## wurtzite silicon carbide, started as wurtzite
rSCAN results
remark: doubtful: it includes the strain energy of another functional's geometry
structural energy difference relative to the R3m form: 3.97 meV per atom